## Ag$_{2}$HgSiS$_{2}$Se$_{2}$ in Fmm2, No. 42
PET-MAD-S 1.6+D3(BJ) (machine-learned potential) results
wavenumber of the lowest-lying optical phonon at the Brillouin zone centre (negative if imaginary): 11.51 1/cm